Simulation summary

Y<sub>3</sub>Ca<sub>3</sub>As<sub>2</sub>PS<sub>3</sub> (Cm) by PET-MAD-S 1.6 (machine-learned potential) -> volume per atom 24.1 Å³/atom
Au<sub>2</sub>GeSe<sub>3</sub> (Cmc2<sub>1</sub>), +1.5% isotropic strain within the (100) plane by r2SCAN+D3(BJ) -> volume per atom 25.8 Å³/atom
TaRu2In (Fm-3m), +6.75% shear strain between [110] and [001] by hybrid DFT (HSE06) -> elastic strain energy 32.61 meV per atom, τ 9.861 GPa
Ti<sub>3</sub>S<sub>2</sub>Se<sub>2</sub>Te<sub>2</sub> (P3m1) by r2SCAN+rVV10 -> density of states N(E) averaged over approximately E<sub>F</sub> ± 0.2 eV 0.330 states/eV per atom
NiIr<sub>5</sub>Se<sub>8</sub> (F-43m), same cell size and shape as Co<sub>5</sub>NiSe<sub>8</sub> by PBEsol+DMFT -> largest screened d-shell local moment in the paramagnetic phase 0.054 μ_B, largest instantaneous d-shell magnetic moment 0.982 μ_B, mass enhancement m*/m 1.041
Al<sub>2</sub>NiCo<sub>2</sub>Ru (P3m1) by GAM (remark: doubtful) -> volume per atom 12.1 Å³/atom
Ba3MgTa2O9 (P-3m1), at 9 GPa by DFT (r2SCAN) -> calculated VBM–CBM gap 3.94 eV
Zr<sub>2</sub>HfS<sub>3</sub>Se<sub>3</sub> (Cm), +1.6% biaxial strain in (001), no Poisson relaxation by r2SCAN+D3(BJ) -> mean nearest-neighbour distance 2.601 Å, shortest Zr–neighbor distance in the first coordination shell 2.572 Å, maximum distance from Zr to its first-shell neighbors 2.707 Å
CuPtZr<sub>3</sub>Hf<sub>3</sub> (R3) by DFT (PBEsol) -> B<sub>0</sub> 131 GPa
Al3B3Sb4As2 (P3m1), -2.4% biaxial strain in the (0001) plane, other dimensions held by DFT-LDA -> density of states N(E) averaged over approximately E<sub>F</sub> ± 0.4 eV 0.141 states/eV per atom
Mn2Ir (Fd-3m) by hybrid DFT (HSE06) -> net spin moment 1.09 Bohr magnetons per atom
HgAu<sub>2</sub>SiSeTe<sub>3</sub> (P1) by DFT (PBEsol) -> formation energy from the elements -0.01 eV atom⁻¹
Hg<sub>2</sub>Mg<sub>3</sub>SeTe<sub>4</sub> (R3m), +2% biaxial strain in (0001), no Poisson relaxation by hybrid DFT (HSE06) -> calculated VBM–CBM gap 1.10 eV
Sn2Si5C (I-4), +3.6% biaxial strain in the (001) plane, other dimensions held by MS2 -> calculated min. direct gap 0.599 eV
Pb3ZrTi2O9 (P4/mmm) by rSCAN -> m<sub>h</sub>* (harmonic average over directions) 0.465 m_0
In<sub>2</sub>TlRbCl<sub>4</sub> (P2/m) by DFT (PBEsol) -> formation energy from the elements -1.10 eV atom⁻¹